the fcc Rh(111) / Ti-terminated C49 TiSi2(010) junction, listed from the bottom up, matched at 12:6 surface cells, strained by up to 1.8%, each crystal's close-packed rows turned from the last one's by 14°
functional: RPBE
remark: the same calculation in r2SCAN missed its lab check; an idealized interface
W_adh, TiSi2 on Rh: 3.55 J/m²

the bcc Mo(110) / 9 atomic planes of O-terminated monoclinic MoO2(010) / bcc Mo(110) junction, listed from the bottom up, matched at 12:3:12 surface cells, strained by up to 2.8%, each crystal's close-packed rows turned from the last one's by 12° then 12°
functional: RPBE
remark: the same calculation in r2SCAN missed its lab check; an idealized interface; a layer is distorted or partly rebuilt; a lower structure may exist
W_a(MoO2 on bottom Mo): 2.18 J/m²